{"compound": "TaNb2W2Mo", "space_group": "Amm2, no. 38", "method": "GGA-PBEsol", "atomic volume [Å³/atom]": 16}
{"compound": "AgCu3", "space_group": "P4/nmm, no. 129", "method": "EAM (force field)", "atomic volume [Å³/atom]": 13}